1. Cu2(CH4N2S)(CN)2 (P21): r2SCAN meta-GGA number of 1s electrons per hydrogen atom in filled states 0.5, hydrogen 1s band centre (filled states only, valence band top at zero) -9.25 eV, number of 3p electrons per sulfur atom in filled states 4.5, sulfur 3p band centre (filled states only, valence band top at zero) -3.78 eV
2. YMgNi2In4 (Amm2): r2SCAN meta-GGA number of 5p electrons per indium atom in filled states 2.4, DOS-weighted average of E − E_F over occupied In 5p states -3.11 eV
3. Pd8Au3 (C2/m): r2SCAN meta-GGA number of 4d electrons per palladium atom in filled states 9.3, DOS-weighted average of E − E_F over occupied Pd 4d states -2.23 eV, number of 5d electrons per gold atom in filled states 9.7, DOS-weighted average of E − E_F over occupied Au 5d states -3.94 eV
4. Sr4Cu2Au5 (P2/m): r2SCAN meta-GGA number of 3d electrons per copper atom in filled states 9.9, DOS-weighted average of E − E_F over occupied Cu 3d states -2.74 eV, number of 5d electrons per gold atom in filled states 9.8, DOS-weighted average of E − E_F over occupied Au 5d states -4.66 eV
5. LaMnGe₃ (No. 194): r2SCAN meta-GGA number of 4s electrons per germanium atom in filled states 1.4, DOS-weighted average of E − E_F over occupied Ge 4s states -8.76 eV, number of 4p electrons per germanium atom in filled states 2.8, DOS-weighted average of E − E_F over occupied Ge 4p states -3.22 eV
6. U₄FeGa₁₂ (No. 229): r2SCAN meta-GGA number of 6d electrons per uranium atom in filled states 3.1, DOS-weighted average of E − E_F over occupied U 6d states -3.04 eV, number of 5f electrons per uranium atom in filled states 2.9, DOS-weighted average of E − E_F over occupied U 5f states -0.86 eV, number of 3d electrons per iron atom in filled states 6.8, DOS-weighted average of E − E_F over occupied Fe 3d states -2.52 eV
7. Sr2InGa (P21/m): r2SCAN meta-GGA number of 5s electrons per indium atom in filled states 1.4, DOS-weighted average of E − E_F over occupied In 5s states -5.26 eV, number of 5p electrons per indium atom in filled states 2.8, DOS-weighted average of E − E_F over occupied In 5p states -1.44 eV, number of 4s electrons per gallium atom in filled states 1.5, DOS-weighted average of E − E_F over occupied Ga 4s states -5.76 eV
8. CrPd12Zn3 (P4/mmm): r2SCAN meta-GGA number of 3d electrons per chromium atom in filled states 4.8, DOS-weighted average of E − E_F over occupied Cr 3d states -1.84 eV, number of 4d electrons per palladium atom in filled states 9.4, DOS-weighted average of E − E_F over occupied Pd 4d states -2.67 eV, number of 3d electrons per zinc atom in filled states 10, DOS-weighted average of E − E_F over occupied Zn 3d states -6.98 eV
9. La₂Rh₂Zn₃ (No. 12): r2SCAN meta-GGA number of 5d electrons per lanthanum atom in filled states 2.5, DOS-weighted average of E − E_F over occupied La 5d states -2.42 eV, number of 4f electrons per lanthanum atom in filled states 0.2, DOS-weighted average of E − E_F over occupied La 4f states -1.77 eV, number of 4d electrons per rhodium atom in filled states 8.5, DOS-weighted average of E − E_F over occupied Rh 4d states -2.39 eV
10. V3SBr7 (Cm): r²SCAN+U+rVV10 number of 3d electrons per vanadium atom in filled states 3.5, vanadium 3d band centre (filled states only, valence band top at zero) -1.88 eV, number of 3p electrons per sulfur atom in filled states 4.6, sulfur 3p band centre (filled states only, valence band top at zero) -2.31 eV, number of 4p electrons per bromine atom in filled states 5.4, bromine 4p band centre (filled states only, valence band top at zero) -2.58 eV
11. C₁₆H₁₆N₂OS (No. 2): r²SCAN+rVV10 number of 2p electrons per carbon atom in filled states 2.8, carbon 2p band centre (filled states only, valence band top at zero) -4.76 eV, number of 1s electrons per hydrogen atom in filled states 0.6, hydrogen 1s band centre (filled states only, valence band top at zero) -5.52 eV, number of 2p electrons per oxygen atom in filled states 4.6, oxygen 2p band centre (filled states only, valence band top at zero) -3.75 eV
12. LiNdTiO4 (P4/nmm): r2SCAN meta-GGA number of 5d electrons per neodymium atom in filled states 1.2, neodymium 5d band centre (filled states only, valence band top at zero) -2.14 eV, number of 3d electrons per titanium atom in filled states 2.0, titanium 3d band centre (filled states only, valence band top at zero) -3.34 eV, number of 2p electrons per oxygen atom in filled states 4.9, oxygen 2p band centre (filled states only, valence band top at zero) -2.10 eV
13. YAgAl (No. 12): r2SCAN meta-GGA number of 4d electrons per yttrium atom in filled states 2.1, DOS-weighted average of E − E_F over occupied Y 4d states -2.00 eV, number of 4d electrons per silver atom in filled states 9.7, DOS-weighted average of E − E_F over occupied Ag 4d states -5.34 eV, number of 3p electrons per aluminum atom in filled states 2.6, DOS-weighted average of E − E_F over occupied Al 3p states -2.28 eV
14. NbMnB (No. 189): r2SCAN meta-GGA number of 4d electrons per niobium atom in filled states 4.1, DOS-weighted average of E − E_F over occupied Nb 4d states -2.86 eV, number of 3d electrons per manganese atom in filled states 5.9, DOS-weighted average of E − E_F over occupied Mn 3d states -1.70 eV, number of 2p electrons per boron atom in filled states 2.6, DOS-weighted average of E − E_F over occupied B 2p states -3.24 eV
15. Ca₂MnAl₂Si₄BO₁₆ (No. 2): r²SCAN+U number of 2p electrons per boron atom in filled states 1.0, boron 2p band centre (filled states only, valence band top at zero) -6.77 eV, number of 2p electrons per oxygen atom in filled states 5.1, oxygen 2p band centre (filled states only, valence band top at zero) -3.79 eV
16. LaRuRhSi2 (I-4m2): r2SCAN meta-GGA number of 5d electrons per lanthanum atom in filled states 2.1, DOS-weighted average of E − E_F over occupied La 5d states -2.91 eV, number of 4f electrons per lanthanum atom in filled states 0.2, DOS-weighted average of E − E_F over occupied La 4f states -2.21 eV, number of 4d electrons per ruthenium atom in filled states 7.5, DOS-weighted average of E − E_F over occupied Ru 4d states -2.66 eV